crystal & symmetry & system & theory & ionization energy [eV] & experimental value \\
\hline
hexagonal InN(11$\bar{2}$0) surface & - & 5.3 Å thick film & rSCAN & 5.5 & - \\
orthorhombic tridymite (SiO$_{2}$) & C222$_{1}$ & (110) surface, 4.4 Å thick film & LDA & 8.4 & SiO2 (amorphous): ionisation energy 9.4 eV \\